Simulation summary

rhombohedral Br6Cs3Sb [R-3, #148] by DD-RSH-CAM with spin-orbit coupling → calculated band gap 4.8 eV
cubic CaCl6Cs2Mg [Fm-3m, #225] by DFT-HSE06 → calculated band gap 6.8 eV